With SCAN, we obtain for Mg$_2$CuCd (Fm$\bar{3}$m, No. 225) (on the lattice of Mg2AuCd) a DOS within ~0.2 eV of E$_F$ of 0.270 states/eV per atom and an avg. Fermi velocity v$_F$ of 12.75 10⁵ m/s.

Calculations on 1T-TiSe2 (P-3m1) with DFT-LDA yield a DOS within ~0.2 eV of E$_F$ of 0.328 states/eV per atom and an avg. Fermi velocity v$_F$ of 4.244 10⁵ m/s.

With rev-vdW-DF2, we obtain for BeAl (P-6m2) (at 16 GPa) a DOS within ~0.2 eV of E$_F$ of 0.382 states/eV per atom and an avg. Fermi velocity v$_F$ of 11.35 10⁵ m/s.

With DFT (PBE), we obtain for MoGeSi (I4mm, No. 107) (+1.5% uniaxial strain along [001], other dimensions held) a DOS within ~0.2 eV of E$_F$ of 0.150 states/eV per atom, an avg. Fermi velocity v$_F$ of 4.065 10⁵ m/s, an energy relative to the unstrained structure of 3.711 meV atom⁻¹ and a uniaxial stress (+ tensile, − compressive) of 5.051 GPa.